First-principles data

Calculations on Sn diffusion via vacancies in Ni₂Al₃ (P-3m1) (starting from Sn on Ni's site and a vacancy of Ni, whose lowest pair has Sn moved to Al's site) with DFT (r2SCAN) (remark: not checked against measurements; an upper bound; activation energies built on it missed their lab check) yield a migration barrier (within the (001) plane) of 2.73 eV, a upper bound on the migration barrier (in all three dimensions) of 3.08 eV and a top of the highest hop in which the guest moves (above the lowest guest-vacancy pair) of 2.04 eV.